PBEsol predicts that the coincidence interface of Pnma NiSi(010) with Ta-terminated WC-type TaN(0001) (near-coincidence 5:19 cell, rotated through 7.4°, TaN layer under 3.5% and -3% in-plane strain) (remark: not checked against measurements; an idealized interface; the partner is strained, as a thick film wouldn't be; a lower structure may exist) has a W_sep, cleavage plane in NiSi behind its interfacial layer of 3.36 J/m².
RPBE gives the Rh-on-Al point defect in the 52.2° asymmetric (3 -4 0)//(2 -11 10) Σ75 grain boundary of RhAl (CsCl structure) (antisites at 3.01 at./nm² in the lowest-energy distribution found) (remark: not checked against measurements) a ⟨E_seg⟩ per antisite atom (bulk RhAl substitutional reference, negative if bound) of -1.22 eV.
LAK on r2SCAN geometries gives an O atom (bonded to 2 In and 1 Ga; 3.23 Å from the defect) at an O vacancy holding two H (charge +2; as one H on metal and a hydroxyl; the missing O was bonded to 2 In and 1 Zn; nearest metals In at 2.0 Å, In at 2.3 Å, Zn at 2.7 Å, Ga at 3.4 Å and Ga at 3.6 Å) in a-InGaZnO4 (remark: such values missed their lab check; a learned potential made the glass; the structure isn't a minimum in HSE06) a ¹⁷O NMR quadrupolar coupling parameter C_Q of 3.48 MHz.
r2SCAN on r2SCAN+rVV10 geometries gives an N atom (in C3H9AlN; bonded to 3 C and Al) of reacted AlH3(NMe3) (split into C3H11AlN (on O and Ru) and H (on Ru)) on Ru(0001), with a quarter layer of O in hcp hollows (2×2) (coverage 0.99 per nm²) (remark: other products may be lower) a Bader effective charge of nitrogen in the ground state of -1.28 e.